Simulation summary

Calculations on ordered NaTa0.5Nb0.5O3 (R-3, rhombohedral) with SevenNet-l3i5 (machine-learned potential) yield a Hill shear modulus of 54.50 GPa, a Hill-averaged Young's modulus of 143.3 GPa, an elastic stiffness coefficient c11 of 235.5 GPa, an elastic stiffness coefficient c12 of 69.04 GPa, an elastic stiffness coefficient c13 of 82.49 GPa and an elastic stiffness coefficient c33 of 222.9 GPa.